Relaxed structures from a DFT study of Be on Al's site next to interstitial H in AlN (P63mc)

They can include metastable forms and reference structures, such as a clean host or a free molecule. Learned potentials proposed many of the starting structures, and made any amorphous part.

A periodic cell (Al79BeHN80), relaxed in HSE06:
161
Lattice="-12.419 0 0 6.2095 -5.3776 9.9362 -1.5524 13.4439 0" pbc="T T T"
Al -6.216 1.788 0.001
Al -3.099 1.787 0.002
Al -10.868 4.472 0.001
Al -7.772 4.473 0.001
Al -4.656 4.483 0.002
Al -1.544 4.471 0
Al -12.417 7.177 0
Al -9.324 7.18 0
Al -6.212 7.174 0.002
Al -3.096 7.181 0
Al -7.77 9.867 0
Al -4.651 9.866 0.001
H -12.421 12.554 1.122
N -7.773 -0.9 1.896
N -4.657 -0.895 1.896
N -1.542 -0.9 1.896
N -9.324 1.785 1.897
N -6.214 1.788 1.9
N -3.1 1.789 1.901
N 0.009 1.785 1.899
N -10.868 4.48 1.899
N -7.764 4.48 1.899
N -4.656 4.481 1.9
N -1.55 4.48 1.898
N -9.318 7.172 1.898
N -6.21 7.171 1.9
N -3.102 7.172 1.898
N 0.001 7.176 1.898
N -10.87 9.872 1.894
N -7.764 9.861 1.899
N -4.656 9.861 1.9
N -1.549 9.871 1.895
N -10.867 -0.895 2.131
Al -10.867 0.943 2.545
Al -7.768 0.894 2.485
Al -4.657 0.897 2.483
Al -1.548 0.893 2.486
Al -9.315 3.583 2.478
Al -6.211 3.583 2.479
Al -3.102 3.583 2.481
Al -0.002 3.583 2.482
Al -10.87 6.274 2.482
Al -7.764 6.275 2.48
Al -4.657 6.275 2.481
Al -1.55 6.274 2.48
Al -9.319 8.964 2.475
Al -6.21 8.965 2.481
Al -3.101 8.964 2.475
Al 0 8.969 2.484
Al -10.827 11.629 2.541
Al -1.593 11.629 2.542
Al -7.763 11.656 2.476
Al -4.657 11.656 2.477
N -9.306 -1.796 4.423
N -6.211 -1.787 4.377
N -3.104 -1.787 4.377
N -0.01 -1.796 4.424
N -7.765 0.896 4.387
N -4.657 0.897 4.382
N -1.551 0.896 4.388
N 1.552 0.908 4.426
N -9.317 3.583 4.379
N -6.21 3.583 4.376
N -3.103 3.584 4.379
N -0.001 3.584 4.383
N -7.763 6.275 4.381
N -4.658 6.275 4.381
N -1.55 6.273 4.378
N 1.549 6.272 4.379
N -9.319 8.965 4.375
N -6.21 8.965 4.382
N -3.101 8.965 4.375
N 0 8.965 4.386
Al -7.755 -0.893 4.987
Al -4.658 -0.896 4.968
Al -1.561 -0.892 4.988
Al 1.552 -0.895 4.994
Al -9.308 1.799 4.989
Al -6.21 1.792 4.968
Al -3.105 1.793 4.97
Al -0.007 1.799 4.99
Al -7.763 4.478 4.957
Al -4.657 4.477 4.957
Al -1.553 4.483 4.968
Al 1.552 4.481 4.968
Al -9.319 7.172 4.958
Al -6.21 7.171 4.963
Al -3.101 7.172 4.957
Al -0.001 7.169 4.969
Al -7.767 9.863 4.957
Al -4.653 9.863 4.957
Al -1.554 9.852 4.986
Al 1.553 9.852 4.986
N -6.216 -3.58 6.852
N -3.099 -3.58 6.852
N 0 -3.588 6.878
N 3.104 -3.589 6.878
N -7.758 -0.895 6.881
N -4.657 -0.898 6.867
N -1.557 -0.893 6.882
N 1.552 -0.895 6.885
N -6.209 1.792 6.866
N -3.106 1.793 6.869
N -0.004 1.796 6.883
N 3.109 1.795 6.883
N -7.763 4.474 6.852
N -4.656 4.474 6.851
N -1.554 4.483 6.867
N 1.553 4.481 6.868
N -9.321 7.173 6.852
N -6.21 7.17 6.873
N -3.098 7.173 6.851
N 0 7.169 6.869
Al -6.209 3.586 7.448
Al -7.781 6.263 7.423
Al -4.638 6.263 7.423
Al -6.21 8.985 7.423
Al -6.208 -1.796 7.46
Al -3.108 -1.795 7.46
Al -0.003 -1.793 7.462
Al 3.107 -1.794 7.461
Al -7.758 0.898 7.463
Al -4.658 0.895 7.454
Al -1.557 0.899 7.465
Al 1.552 0.9 7.463
Al -3.108 3.587 7.455
Al -0.001 3.591 7.459
Al 3.107 3.59 7.46
Al -1.554 6.276 7.455
Al 1.553 6.276 7.455
Al -3.107 8.961 7.454
Al 0 8.96 7.463
Al 3.107 8.961 7.454
N -4.658 -4.561 9.311
N -1.556 -4.482 9.349
N 4.66 -4.483 9.349
N -6.21 3.587 9.345
N -7.695 6.314 9.311
N -4.725 6.314 9.311
Be -6.21 7.17 9.259
N 1.552 -4.48 9.356
N -6.202 -1.817 9.356
N -3.114 -1.816 9.357
N -0.002 -1.792 9.358
N 3.106 -1.794 9.357
N -4.659 0.892 9.352
N -1.56 0.898 9.36
N 1.555 0.904 9.359
N 4.662 0.893 9.358
N -3.121 3.603 9.353
N -0.001 3.593 9.356
N 3.121 3.605 9.357
N -1.57 6.282 9.354
N 1.569 6.282 9.354
Al -6.182 -3.634 9.926
Al -3.134 -3.633 9.925
Al -4.685 4.53 9.922
Al 4.685 4.53 9.923
Al -3.157 7.17 9.923
Al -0.001 7.17 9.934
Al 3.156 7.17 9.924

A periodic cell (Al79BeHN80, charge -2), relaxed in HSE06:
161
Lattice="-12.419 0 0 6.2095 -5.3776 9.9362 -1.5524 13.4439 0" pbc="T T T"
Al -9.315 1.641 0.048
Al -10.856 4.454 0.005
Al -7.774 4.454 0
Al -12.416 7.168 0.004
Al -9.316 7.167 0.009
Al -10.866 9.868 0.042
Al -7.783 9.882 0.009
Al -4.659 9.868 0.001
Al -1.532 9.884 0.007
Al -6.237 12.55 0.007
Al -3.078 12.55 0.007
Al -12.274 12.605 0.092
Al -9.46 12.605 0.091
H -9.314 0.013 0.632
N -4.66 -0.901 1.905
N -1.55 -0.9 1.905
N -6.218 1.784 1.9
N -3.105 1.789 1.901
N 0.008 1.787 1.904
N -10.871 4.493 1.908
N -7.76 4.491 1.901
N -4.658 4.475 1.893
N -1.55 4.481 1.895
N -9.317 7.18 1.904
N -6.207 7.169 1.892
N -3.105 7.166 1.89
N 0 7.18 1.9
N -10.867 9.907 1.923
N -7.757 9.851 1.903
N -4.657 9.857 1.897
N -1.558 9.851 1.902
N -10.846 -0.941 1.992
N -7.783 -0.941 1.991
N -9.315 1.836 1.967
Al -10.84 0.855 2.5
Al -7.79 0.854 2.499
Al -4.667 0.89 2.483
Al -1.543 0.889 2.485
Al -9.315 3.601 2.501
Al -6.219 3.574 2.478
Al -3.102 3.581 2.478
Al 0.006 3.577 2.486
Al -10.87 6.286 2.488
Al -7.766 6.282 2.48
Al -4.658 6.27 2.473
Al -1.546 6.279 2.478
Al -9.341 9.001 2.482
Al -6.213 8.964 2.477
Al -3.101 8.963 2.476
Al 0.025 9.001 2.479
Al -7.79 11.648 2.491
Al -1.525 11.648 2.492
Be -10.868 11.658 2.543
Al -4.657 11.655 2.48
N -9.315 -1.798 4.361
N -6.195 -1.798 4.396
N -3.105 -1.792 4.379
N -0.017 -1.797 4.396
N -7.76 0.905 4.405
N -4.656 0.896 4.387
N -1.554 0.895 4.389
N 1.548 0.907 4.407
N -9.314 3.607 4.406
N -6.214 3.584 4.377
N -3.1 3.582 4.375
N -0.003 3.589 4.39
N -7.762 6.276 4.376
N -4.657 6.268 4.366
N -1.552 6.272 4.374
N 1.55 6.279 4.39
N -9.313 8.957 4.383
N -6.208 8.96 4.372
N -3.107 8.959 4.371
N -0.003 8.957 4.381
Al -7.782 -0.914 4.924
Al 1.57 -0.913 4.924
Al 1.551 9.882 4.935
Al -4.656 -0.903 4.974
Al -1.555 -0.903 4.975
Al -9.314 1.799 4.965
Al -6.212 1.79 4.972
Al -3.105 1.791 4.97
Al 0 1.791 4.974
Al -7.757 4.491 4.98
Al -4.658 4.474 4.954
Al -1.555 4.486 4.975
Al 1.549 4.489 4.979
Al -9.312 7.175 4.974
Al -6.209 7.17 4.958
Al -3.105 7.169 4.957
Al -0.005 7.176 4.973
Al -7.766 9.859 4.957
Al -4.657 9.858 4.96
Al -1.549 9.859 4.957
N -6.221 -3.582 6.844
N -3.104 -3.592 6.846
N 0.012 -3.582 6.843
N -4.656 4.463 6.834
N -6.206 7.169 6.839
N -3.107 7.169 6.838
N 3.105 -3.589 6.856
N -7.761 -0.895 6.854
N -4.65 -0.902 6.875
N -1.56 -0.902 6.876
N 1.551 -0.893 6.855
N -6.204 1.792 6.872
N -3.105 1.791 6.869
N -0.008 1.797 6.875
N 3.106 1.803 6.872
N -7.753 4.491 6.878
N -1.56 4.489 6.873
N 1.548 4.486 6.877
N -9.308 7.166 6.875
N -0.008 7.166 6.874
Al -6.215 -1.795 7.443
Al 0.005 -1.795 7.442
Al 3.104 -1.793 7.429
Al -7.761 0.893 7.441
Al 1.553 0.895 7.44
Al -4.657 6.26 7.433
Al -6.222 8.964 7.438
Al -3.092 8.963 7.437
Al 0.001 8.966 7.448
Al 3.103 8.966 7.449
Al -3.106 -1.82 7.482
Al -4.655 0.889 7.46
Al -1.557 0.889 7.46
Al -6.2 3.588 7.464
Al -3.113 3.587 7.463
Al -0.009 3.593 7.461
Al 3.11 3.596 7.457
Al -7.738 6.289 7.49
Al -1.576 6.288 7.488
Al 1.551 6.282 7.465
N 1.564 -4.477 9.348
N 4.644 -4.477 9.349
N -4.733 -4.447 9.287
N -1.478 -4.446 9.286
N -6.22 -1.783 9.348
N 0.01 -1.782 9.346
N 3.104 -1.789 9.342
N 1.553 0.905 9.345
N 4.655 0.899 9.346
N -4.657 6.189 9.272
N -3.106 -1.842 9.375
N -4.654 0.882 9.357
N -1.557 0.884 9.356
N -6.207 3.573 9.357
N -3.106 3.571 9.356
N -0.008 3.593 9.356
N 3.11 3.599 9.354
N -7.721 6.298 9.379
N -1.593 6.296 9.377
N 1.551 6.283 9.36
Al -6.219 -3.583 9.931
Al 0.009 -3.583 9.929
Al 3.104 -3.586 9.934
Al 1.554 -0.892 9.927
Al 4.655 -0.893 9.929
Al -0.007 1.795 9.931
Al 3.108 1.803 9.928

A periodic cell (Al79BeHN80), relaxed in DD-r2SCAN (23.6% exact exchange):
161
Lattice="-12.3744 0 0 6.1872 -5.3583 9.9012 -1.5468 13.3956 0" pbc="T T T"
Al -6.194 1.781 -0.001
Al -3.088 1.78 0
Al -10.829 4.456 -0.001
Al -4.639 4.466 0
Al -6.19 7.148 0
H -12.377 12.51 1.12
N -7.745 -0.897 1.887
N -4.641 -0.892 1.887
N -1.537 -0.897 1.888
N -9.291 1.778 1.889
N -6.192 1.781 1.891
N -3.09 1.782 1.892
N 0.008 1.778 1.891
N -10.829 4.464 1.891
N -7.737 4.464 1.89
N -4.64 4.464 1.891
N -1.545 4.463 1.889
N -9.284 7.145 1.889
N -6.188 7.145 1.891
N -3.092 7.145 1.89
N 0.001 7.15 1.89
N -10.831 9.835 1.886
N -7.736 9.825 1.89
N -4.64 9.825 1.891
N -1.544 9.835 1.887
N -10.828 -0.892 2.123
Al -10.828 0.94 2.534
Al -7.74 0.89 2.475
Al -4.641 0.893 2.472
Al -1.542 0.89 2.476
Al -9.282 3.57 2.468
Al -6.189 3.569 2.468
Al -3.092 3.57 2.471
Al -0.002 3.57 2.471
Al -10.831 6.251 2.471
Al -7.736 6.252 2.469
Al -4.64 6.252 2.47
Al -1.544 6.251 2.469
Al -9.285 8.931 2.465
Al -6.188 8.932 2.471
Al -3.09 8.931 2.465
Al 0 8.936 2.474
Al -10.788 11.587 2.53
Al -7.735 11.614 2.466
Al -4.641 11.614 2.466
Al -1.587 11.587 2.531
N -9.273 -1.79 4.404
N -6.189 -1.781 4.359
N -3.093 -1.781 4.36
N -0.01 -1.79 4.405
N -7.738 0.892 4.369
N -4.641 0.893 4.365
N -1.545 0.892 4.37
N 1.546 0.904 4.408
N -9.283 3.569 4.361
N -6.188 3.569 4.358
N -3.092 3.571 4.361
N -0.002 3.57 4.366
N 1.544 6.249 4.362
N -7.735 6.252 4.363
N -4.641 6.252 4.364
N -1.545 6.25 4.36
N -9.286 8.932 4.357
N -6.188 8.932 4.364
N -3.09 8.933 4.357
N -0.001 8.932 4.368
Al -4.641 -0.893 4.948
Al -6.187 1.785 4.948
Al -7.735 4.461 4.938
Al -4.64 4.461 4.938
Al -1.548 4.466 4.949
Al 1.546 4.464 4.949
Al -9.286 7.146 4.938
Al -6.188 7.145 4.944
Al -3.09 7.146 4.938
Al -0.001 7.143 4.95
Al -7.739 9.827 4.938
Al -4.637 9.827 4.938
Al -7.727 -0.89 4.967
Al -1.555 -0.89 4.968
Al 1.546 -0.893 4.973
Al -9.275 1.792 4.969
Al -3.094 1.786 4.95
Al -0.007 1.792 4.97
Al -1.548 9.816 4.966
Al 1.547 9.816 4.966
N -6.194 -3.568 6.825
N -3.088 -3.568 6.826
N -4.641 -0.896 6.841
N -6.187 1.785 6.839
N -3.095 1.786 6.843
N -7.735 4.458 6.825
N -4.64 4.458 6.825
N -1.549 4.466 6.841
N 1.547 4.465 6.842
N -9.288 7.147 6.826
N -6.188 7.144 6.847
N -3.087 7.147 6.825
N -0.001 7.143 6.843
N 0 -3.576 6.852
N 3.093 -3.576 6.851
N -7.73 -0.892 6.854
N -1.551 -0.891 6.856
N 1.546 -0.893 6.858
N -0.005 1.789 6.856
N 3.097 1.788 6.856
Al -6.186 -1.79 7.431
Al -3.096 -1.79 7.432
Al -0.003 -1.787 7.434
Al 3.095 -1.788 7.433
Al -7.73 0.894 7.435
Al -4.642 0.891 7.426
Al -1.552 0.895 7.436
Al 1.547 0.897 7.434
Al -6.187 3.572 7.42
Al -3.097 3.573 7.426
Al -0.002 3.577 7.431
Al 3.096 3.576 7.432
Al -7.753 6.24 7.395
Al -4.622 6.24 7.394
Al -1.549 6.253 7.427
Al 1.547 6.253 7.427
Al -3.096 8.929 7.426
Al 0 8.928 7.434
Al 3.095 8.928 7.426
Al -6.188 8.952 7.395
Be -6.187 7.143 9.227
N -4.641 -4.541 9.276
N -1.551 -4.467 9.313
N 1.546 -4.465 9.321
N 4.643 -4.467 9.314
N -6.18 -1.811 9.321
N -3.102 -1.809 9.322
N -0.002 -1.786 9.323
N 3.095 -1.789 9.322
N -4.643 0.888 9.317
N -1.554 0.894 9.325
N 1.549 0.9 9.323
N 4.645 0.889 9.323
N -6.187 3.574 9.31
N -3.11 3.589 9.318
N -0.002 3.58 9.321
N 3.109 3.591 9.322
N -7.67 6.289 9.275
N -4.705 6.289 9.275
N -1.565 6.259 9.318
N 1.563 6.259 9.319
Al -6.16 -3.62 9.89
Al -3.122 -3.62 9.889
Al -1.557 -0.902 9.9
Al 4.648 -0.904 9.9
Al -6.186 1.792 9.9
Al -3.103 1.796 9.899
Al 3.102 1.796 9.9
Al -4.668 4.512 9.885
Al -1.555 4.472 9.899
Al 1.553 4.472 9.9
Al 4.668 4.512 9.887
Al -3.146 7.144 9.887
Al -0.001 7.144 9.897
Al 3.144 7.144 9.887

A periodic cell (Al79BeHN80, charge -2), relaxed in DD-r2SCAN (23.6% exact exchange):
161
Lattice="-12.3744 0 0 6.1872 -5.3583 9.9012 -1.5468 13.3956 0" pbc="T T T"
Al -9.281 1.632 0.047
Al -10.817 4.437 0.005
Al -7.746 4.436 0.001
Al -12.371 7.142 0.004
Al -9.283 7.14 0.009
Al -10.827 9.831 0.041
Al -7.755 9.846 0.009
Al -4.642 9.832 0.001
Al -1.527 9.848 0.008
Al -6.215 12.504 0.007
Al -3.067 12.504 0.007
Al -12.229 12.56 0.091
Al -9.427 12.56 0.09
H -9.281 0.011 0.616
N -4.643 -0.898 1.898
N -1.545 -0.898 1.899
N -6.195 1.777 1.893
N -3.094 1.782 1.894
N 0.007 1.78 1.897
N -10.832 4.475 1.902
N -7.733 4.473 1.895
N -4.641 4.459 1.887
N -1.545 4.464 1.889
N -6.186 7.142 1.885
N -3.094 7.14 1.884
N -9.284 7.152 1.898
N 0 7.152 1.894
N -7.729 9.815 1.896
N -4.641 9.821 1.89
N -1.553 9.815 1.895
N -10.828 9.866 1.915
N -10.811 -0.935 1.983
N -7.751 -0.935 1.982
N -9.282 1.827 1.96
Al -10.803 0.852 2.494
Al -7.761 0.851 2.492
Al -4.65 0.885 2.475
Al -1.538 0.885 2.476
Al -9.282 3.586 2.492
Al -6.197 3.561 2.47
Al -3.091 3.567 2.47
Al 0.005 3.564 2.477
Al -4.641 6.247 2.465
Al -10.831 6.262 2.479
Al -7.738 6.258 2.472
Al -1.541 6.255 2.47
Al -6.191 8.931 2.469
Al -3.09 8.93 2.468
Al -9.307 8.967 2.473
Al 0.024 8.967 2.471
Be -10.829 11.616 2.535
Al -7.762 11.606 2.483
Al -4.641 11.612 2.472
Al -1.52 11.606 2.483
N -9.282 -1.793 4.351
N -6.173 -1.792 4.38
N -3.094 -1.787 4.364
N -0.017 -1.792 4.38
N -7.732 0.901 4.39
N -4.64 0.892 4.372
N -1.549 0.891 4.373
N 1.542 0.903 4.392
N -9.281 3.592 4.39
N -6.191 3.57 4.362
N -3.089 3.569 4.36
N -0.003 3.575 4.375
N -4.64 6.245 4.351
N -1.546 6.248 4.359
N -7.735 6.253 4.361
N 1.544 6.255 4.375
N -9.28 8.924 4.368
N -6.186 8.927 4.356
N -3.096 8.926 4.356
N -0.003 8.924 4.366
Al -7.753 -0.911 4.909
Al 1.564 -0.91 4.909
Al -9.281 1.792 4.948
Al -4.641 4.457 4.937
Al -6.187 7.144 4.941
Al -3.094 7.142 4.94
Al -7.739 9.822 4.94
Al -4.641 9.822 4.943
Al -1.544 9.823 4.939
Al 1.546 9.845 4.919
Al -4.64 -0.9 4.957
Al -1.549 -0.901 4.957
Al -6.19 1.783 4.955
Al -3.094 1.783 4.953
Al -0.001 1.784 4.957
Al -7.73 4.474 4.962
Al -1.55 4.469 4.958
Al 1.544 4.472 4.961
Al -9.278 7.148 4.956
Al -0.005 7.149 4.956
N -6.199 -3.57 6.82
N -3.094 -3.58 6.822
N 0.012 -3.57 6.819
N 3.093 -3.577 6.833
N -7.733 -0.892 6.831
N 1.545 -0.89 6.832
N -6.181 1.785 6.848
N -3.094 1.783 6.845
N 3.094 1.796 6.848
N -4.639 4.446 6.81
N -1.554 4.472 6.849
N -6.184 7.143 6.815
N -3.096 7.142 6.814
N -4.633 -0.9 6.851
N -1.555 -0.9 6.852
N -0.008 1.79 6.852
N -7.725 4.474 6.854
N 1.542 4.469 6.853
N -9.274 7.139 6.851
N -0.008 7.14 6.85
Al -6.192 -1.79 7.418
Al 0.004 -1.789 7.417
Al 3.093 -1.787 7.404
Al -7.733 0.889 7.416
Al -4.638 0.884 7.434
Al -1.552 0.885 7.434
Al 1.547 0.891 7.414
Al -6.178 3.574 7.438
Al -3.101 3.573 7.437
Al -0.009 3.579 7.435
Al 3.099 3.582 7.431
Al -4.64 6.236 7.407
Al 1.545 6.259 7.439
Al -6.2 8.931 7.411
Al -3.081 8.931 7.41
Al 0.001 8.933 7.423
Al 3.092 8.933 7.423
Al -3.095 -1.814 7.456
Al -7.71 6.266 7.463
Al -1.571 6.264 7.462
N -4.641 6.165 9.239
N 1.558 -4.462 9.315
N 4.627 -4.462 9.316
N -4.717 -4.431 9.253
N -1.472 -4.43 9.252
N -6.198 -1.778 9.315
N -3.095 -1.836 9.341
N 0.01 -1.777 9.314
N 3.093 -1.784 9.309
N -4.638 0.878 9.324
N -1.551 0.88 9.323
N 1.547 0.901 9.313
N 4.638 0.895 9.313
N -6.186 3.559 9.323
N -3.095 3.557 9.323
N -0.008 3.58 9.323
N 3.098 3.585 9.321
N -7.694 6.274 9.345
N -1.587 6.272 9.344
N 1.545 6.26 9.327
Al -6.197 -3.571 9.896
Al 0.008 -3.571 9.894
Al 3.093 -3.574 9.899
Al 1.548 -0.889 9.892
Al 4.638 -0.891 9.895
Al -0.007 1.787 9.896
Al 3.097 1.796 9.893

A periodic cell (Al79BeHN80), relaxed in r2SCAN:
161
Lattice="-12.4284 0 0 6.2142 -5.3816 9.9578 -1.5535 13.4541 0" pbc="T T T"
Al -6.221 1.789 0
Al -3.102 1.788 0.001
Al -10.876 4.475 0
Al -7.778 4.476 0
Al -4.66 4.486 0.001
Al -1.546 4.474 -0.001
Al -12.427 7.181 -0.001
Al -6.217 7.179 0.001
Al -3.099 7.185 -0.001
Al -4.655 9.873 -0.001
H -12.43 12.564 1.124
N -7.779 -0.901 1.897
N -4.661 -0.896 1.897
N -1.544 -0.901 1.897
N -9.331 1.786 1.899
N -6.219 1.789 1.901
N -3.103 1.789 1.902
N 0.008 1.786 1.9
N -10.877 4.483 1.9
N -7.77 4.483 1.9
N -4.66 4.483 1.901
N -1.551 4.483 1.899
N -9.325 7.177 1.899
N -6.215 7.176 1.901
N -3.105 7.176 1.899
N 0.001 7.181 1.899
N -10.878 9.878 1.896
N -7.77 9.868 1.9
N -4.66 9.868 1.9
N -1.551 9.878 1.897
N -10.875 -0.896 2.136
Al -10.875 0.944 2.549
Al -7.774 0.894 2.489
Al -4.661 0.897 2.487
Al -1.549 0.893 2.491
Al -9.323 3.585 2.483
Al -6.216 3.585 2.484
Al -3.105 3.585 2.486
Al -0.002 3.585 2.486
Al -10.878 6.278 2.486
Al -7.77 6.279 2.484
Al -4.66 6.279 2.485
Al -1.551 6.278 2.484
Al -9.326 8.97 2.48
Al -6.215 8.971 2.485
Al -3.104 8.97 2.48
Al 0 8.975 2.489
Al -10.835 11.637 2.545
Al -1.595 11.637 2.546
Al -7.768 11.664 2.481
Al -4.661 11.664 2.481
N -9.313 -1.798 4.428
N -6.216 -1.789 4.383
N -3.107 -1.789 4.384
N -0.01 -1.798 4.429
N -7.771 0.896 4.393
N -4.661 0.897 4.389
N -1.552 0.896 4.394
N 1.553 0.908 4.432
N -9.324 3.585 4.385
N -6.215 3.585 4.382
N -3.105 3.586 4.385
N -0.002 3.586 4.39
N -7.769 6.279 4.387
N -4.661 6.279 4.387
N -1.552 6.278 4.384
N 1.55 6.277 4.386
N -9.326 8.971 4.381
N -6.215 8.971 4.388
N -3.104 8.971 4.381
N -0.001 8.971 4.392
Al -7.761 -0.894 4.997
Al -4.661 -0.897 4.977
Al -1.562 -0.894 4.998
Al 1.553 -0.897 5.003
Al -9.316 1.8 4.998
Al -6.214 1.793 4.977
Al -3.108 1.794 4.979
Al -0.007 1.799 4.999
Al -7.769 4.481 4.967
Al -4.661 4.48 4.967
Al -1.554 4.485 4.978
Al 1.553 4.484 4.978
Al -9.326 7.177 4.968
Al -6.215 7.176 4.972
Al -3.104 7.177 4.967
Al -0.001 7.174 4.979
Al -7.773 9.87 4.967
Al -4.657 9.87 4.967
Al -1.555 9.859 4.995
Al 1.554 9.859 4.995
N -6.221 -3.584 6.864
N -3.101 -3.583 6.864
N 0 -3.591 6.89
N 3.106 -3.592 6.889
N -7.764 -0.896 6.892
N -4.661 -0.9 6.879
N -1.558 -0.895 6.894
N 1.553 -0.897 6.897
N -6.214 1.792 6.878
N -3.108 1.794 6.881
N -0.005 1.797 6.894
N 3.111 1.796 6.894
N -7.769 4.477 6.864
N -4.66 4.477 6.863
N -1.555 4.486 6.879
N 1.554 4.484 6.88
N -9.328 7.178 6.864
N -6.215 7.175 6.883
N -3.101 7.178 6.864
N -0.001 7.174 6.881
Al -7.787 6.268 7.439
Al -4.643 6.268 7.438
Al -6.215 8.991 7.439
Al -6.213 -1.798 7.474
Al -3.11 -1.797 7.475
Al -0.003 -1.795 7.477
Al 3.109 -1.796 7.477
Al -7.764 0.898 7.478
Al -4.662 0.895 7.469
Al -1.558 0.899 7.479
Al 1.553 0.9 7.477
Al -6.214 3.588 7.464
Al -3.11 3.589 7.47
Al -0.002 3.593 7.474
Al 3.109 3.592 7.475
Al -1.556 6.28 7.47
Al 1.554 6.28 7.47
Al -3.11 8.968 7.469
Al -0.001 8.967 7.477
Al 3.109 8.967 7.469
N -4.661 -4.562 9.329
N -7.703 6.317 9.328
N -4.726 6.317 9.328
Be -6.214 7.175 9.287
N -1.557 -4.486 9.366
N 1.553 -4.484 9.373
N 4.663 -4.487 9.366
N -6.207 -1.818 9.373
N -3.116 -1.817 9.374
N -0.002 -1.794 9.375
N 3.108 -1.796 9.374
N -4.663 0.892 9.369
N -1.561 0.898 9.377
N 1.556 0.904 9.376
N 4.665 0.893 9.375
N -6.214 3.589 9.362
N -3.124 3.605 9.371
N -0.002 3.595 9.373
N 3.123 3.606 9.374
N -1.571 6.286 9.371
N 1.569 6.286 9.371
Al -6.187 -3.636 9.947
Al -3.136 -3.636 9.946
Al -4.688 4.532 9.943
Al 4.688 4.532 9.944
Al -3.159 7.175 9.944
Al 3.158 7.175 9.944
Al -3.117 1.803 9.957
Al -1.562 4.492 9.956
Al -0.001 7.175 9.954

A periodic cell (Al79BeHN80, charge -2), relaxed in r2SCAN:
161
Lattice="-12.4284 0 0 6.2142 -5.3816 9.9578 -1.5535 13.4541 0" pbc="T T T"
Al -9.322 1.639 0.048
Al -3.108 1.792 -0.001
Al -10.864 4.456 0.006
Al -7.78 4.456 0.002
Al -12.426 7.173 0.005
Al -9.323 7.171 0.01
Al -10.875 9.873 0.042
Al -7.789 9.889 0.01
Al -4.662 9.875 0.002
Al -1.534 9.891 0.009
Al -6.242 12.558 0.008
Al -3.081 12.558 0.008
Al -12.283 12.616 0.092
Al -9.468 12.616 0.091
H -9.322 0.011 0.617
N -4.663 -0.902 1.908
N -1.552 -0.901 1.909
N -6.223 1.785 1.903
N -3.107 1.79 1.904
N 0.007 1.788 1.907
N -10.879 4.494 1.911
N -7.767 4.492 1.905
N -4.661 4.478 1.897
N -1.552 4.484 1.899
N -9.324 7.183 1.908
N -6.213 7.173 1.896
N -3.108 7.171 1.894
N 0 7.184 1.903
N -10.875 9.911 1.925
N -7.764 9.858 1.906
N -4.661 9.864 1.9
N -1.559 9.858 1.905
N -10.857 -0.94 1.994
N -7.787 -0.94 1.993
N -9.322 1.834 1.97
Al -10.85 0.856 2.509
Al -7.794 0.855 2.507
Al -4.67 0.889 2.49
Al -1.545 0.889 2.491
Al -9.322 3.601 2.507
Al -6.224 3.576 2.485
Al -3.105 3.583 2.485
Al 0.005 3.58 2.492
Al -10.878 6.29 2.494
Al -7.772 6.285 2.487
Al -4.661 6.274 2.48
Al -1.548 6.282 2.485
Al -9.348 9.006 2.488
Al -6.219 8.97 2.484
Al -3.103 8.97 2.483
Al 0.025 9.006 2.486
Be -10.876 11.667 2.549
Al -7.796 11.657 2.498
Al -4.661 11.663 2.487
Al -1.526 11.657 2.498
N -9.323 -1.8 4.372
N -6.2 -1.8 4.404
N -3.108 -1.794 4.388
N -0.017 -1.799 4.404
N -7.766 0.904 4.414
N -4.66 0.895 4.395
N -1.555 0.895 4.397
N 1.549 0.906 4.416
N -9.321 3.608 4.414
N -6.219 3.586 4.386
N -3.103 3.584 4.384
N -0.003 3.59 4.399
N -7.768 6.28 4.385
N -4.661 6.272 4.375
N -1.553 6.276 4.383
N 1.551 6.283 4.399
N -9.321 8.963 4.391
N -6.213 8.966 4.381
N -3.109 8.965 4.38
N -0.003 8.963 4.389
Al -7.788 -0.915 4.938
Al 1.571 -0.914 4.938
Al 1.552 9.889 4.948
Al -4.66 -0.904 4.986
Al -1.556 -0.904 4.987
Al -9.321 1.8 4.978
Al -6.217 1.79 4.984
Al -3.108 1.791 4.982
Al 0 1.792 4.986
Al -7.764 4.493 4.991
Al -4.662 4.477 4.966
Al -1.556 4.489 4.987
Al 1.55 4.492 4.991
Al -9.319 7.18 4.985
Al -6.214 7.175 4.971
Al -3.108 7.173 4.97
Al -0.005 7.181 4.985
Al -7.773 9.866 4.969
Al -4.661 9.865 4.972
Al -1.55 9.866 4.969
N -4.66 4.465 6.849
N -6.226 -3.585 6.858
N -3.107 -3.595 6.86
N 0.013 -3.585 6.857
N 3.107 -3.592 6.871
N -7.767 -0.896 6.87
N -4.654 -0.904 6.889
N -1.562 -0.904 6.89
N 1.552 -0.894 6.87
N -6.209 1.793 6.886
N -3.107 1.791 6.883
N -0.008 1.798 6.89
N 3.108 1.803 6.886
N -7.759 4.493 6.892
N -1.561 4.491 6.887
N 1.549 4.488 6.891
N -9.315 7.17 6.889
N -6.211 7.174 6.854
N -3.11 7.173 6.853
N -0.008 7.171 6.888
Al 3.107 -1.795 7.448
Al -6.219 -1.797 7.461
Al -3.108 -1.822 7.499
Al 0.004 -1.797 7.46
Al -7.767 0.893 7.459
Al -4.659 0.888 7.477
Al -1.559 0.889 7.477
Al 1.553 0.895 7.458
Al -6.206 3.589 7.481
Al -3.115 3.588 7.48
Al -0.009 3.595 7.479
Al 3.112 3.598 7.475
Al -7.744 6.293 7.507
Al -4.66 6.263 7.451
Al -1.577 6.291 7.505
Al 1.552 6.286 7.482
Al -6.227 8.97 7.455
Al -3.094 8.97 7.453
Al 0.001 8.972 7.466
Al 3.105 8.972 7.466
N -4.738 -4.45 9.305
N -1.478 -4.449 9.303
N -4.661 6.191 9.291
N 1.565 -4.482 9.368
N 4.648 -4.481 9.369
N -6.225 -1.785 9.367
N -3.109 -1.844 9.394
N 0.01 -1.785 9.366
N 3.106 -1.791 9.362
N -4.658 0.882 9.376
N -1.558 0.884 9.376
N 1.554 0.905 9.365
N 4.659 0.899 9.366
N -6.213 3.575 9.376
N -3.108 3.572 9.375
N -0.008 3.595 9.376
N 3.112 3.601 9.374
N -7.728 6.301 9.397
N -1.594 6.299 9.396
N 1.552 6.287 9.379
Al -6.224 -3.586 9.953
Al 0.009 -3.587 9.951
Al 1.555 -0.893 9.95
Al 4.659 -0.895 9.953
Al -0.007 1.795 9.954
Al 3.11 1.804 9.951
